Calculated properties

With rev-vdW-DF2, we obtain for BiSF (P6₃mc) (constrained to the BiSeF lattice) an effective mass of electrons of 0.53 mₑ.